DFT results

r²SCAN predicts that a complex of an O vacancy with extra H and F near the SiO₂/InGaZnO₄ interface (both amorphous, model 2) (a-InGaZnO₄ side of interface 1, d = 1.2 Å) (remark: one site in one model; this method missed its lab check) has a length of the O-H bond, charge +2 of 0.970 angstrom, a harmonic wavenumber of the O-H stretching vibration for charge state +2 of 3638 1/cm, an anharmonic O-H stretch wavenumber, charge state +2 of 3426 1/cm, a harmonic ν(O-D) at q = +2 of 2649 1/cm and an anharmonic O-D stretch wavenumber at charge state +2 of 2537 1/cm.